Simulation summary

1. hexagonal Sc3Pd2Zn3 [#189]: vdW-DF-cx density of states within about 0.4 eV of the Fermi level 0.688 states/eV per atom